DFT results

Formula & System & Functional & Remark & Dopant formation energy with bixbyite Y$_{2}$O$_{3}$ as source and monoclinic ZrO$_{2}$ as sink [eV per Y] \\
\hline
vacuum-separated ZrO$_{2}$ (111) slab containing 6 cation planes and constructed from the non-centrosymmetric orthorhombic structure (space group Pca2_1) & P ∥ c, 1 OH⁻ (positive face) and 1 H⁺ (negative face) per 46 Å² cell, with 2 Y in place of Zr and 1 missing O, dopants in the +P face's outermost cation layer & one-shot HSE06 on r²SCAN+rVV10 orbitals and geometries & not checked against measurements; includes a lasting rearrangement of the host & -0.854 \\